Computed values

Calculations on the reactant complex (RC) of the protolysis HfCl4(g) + N2H4(g) → Hf(NH2NH)Cl3(g) + HCl(g) (spin singlet) with PBE0-D3(BJ)//ωB97X-D3(BJ) (remark: not checked against measurements) yield an enthalpy change from the free reactants at 298 K of -106.8 kJ/mol.
With r2SCAN-D4//ωB97X-D3(BJ), we obtain for the reactant complex of the gas-phase reaction Al(CH3CH(CH3)O)(CH3)2 + Si(NH2)4 → Al(NHSi(NH2)3)(CH3)2 + CH3CH(CH3)OH (singlet; second reactant: a molecular model of an amino group; surface modeled: silicon nitride) (remark: not checked against measurements) an enthalpy change from the free reactants at 298 K of -119.7 kJ/mol.
Calculations on an intermediate structure in the gas-phase conversion of RhCl(CO)2 and H2 into RhH2Cl(CO)2 by oxidative addition (in the singlet state, with the new bonds and those yet to be cleaved) with PW6B95-D3(BJ)//ωB97X-D3(BJ) (remark: not checked against measurements) yield an enthalpy change from the free reactants at 298 K of -37.8 kJ/mol.
Calculations on the reactant complex of the gas-phase reaction MoH2Cp2 + SiH3NHSiH3 → MoH(N(SiH3)2)Cp2 + H2 (singlet; second reactant: a molecular model of an imide bridge; surface modeled: silicon nitride) with PBE0-D3(BJ)//ωB97X-D3(BJ) (remark: not checked against measurements) yield an enthalpy change from the free reactants at 298 K of -33.6 kJ/mol.
Calculations on the reactant complex of the gas-phase protolysis Cu(Me-amd) + N2H4 → Cu(NH2NH) + HMe-amd (singlet; HMe-amd: N,N'-dimethylacetamidine, Me-amd: N,N'-dimethylacetamidinate) with PBE0-D3(BJ)//ωB97X-D3(BJ) (remark: not checked against measurements) yield an enthalpy change from the free reactants at 298 K of -134.1 kJ/mol.
With PBE0-D3(BJ)//ωB97X-D3(BJ), we obtain for the association complex formed by AlCl3 and Al(C2H5)3 in the gas phase before they exchange ligands to yield Al(C2H5)Cl2 and Al(C2H5)2Cl (spin singlet) (remark: not checked against measurements) an enthalpy change from the free reactants at 298 K of -59.7 kJ/mol.
Calculations on the product complex of the gas-phase protolysis RhCp(CO)2 + CH3OH → Rh(CH3O)(CO)2 + CpH (spin singlet) with PW6B95-D3(BJ)//ωB97X-D3(BJ) (remark: not checked against measurements) yield an enthalpy change from the free reactants at 298 K of 83.2 kJ/mol.
Calculations on the reactant complex of the gas-phase ligand exchange MoOCl3 + Al(CH3)3 → MoO(CH3)Cl2 + Al(CH3)2Cl (doublet) with PBE0-D3(BJ)//ωB97X-D3(BJ) (remark: not checked against measurements) yield an enthalpy change from the free reactants at 298 K of -101.5 kJ/mol.